DFT results

Formula  System  Theory  Average DOS within approximately ±0.2 eV of the Fermi level [states/eV per atom]
Ti  (0001) film, about 9 Å thick, with Ag for the outermost Ti  GGA-PBEsol  1.068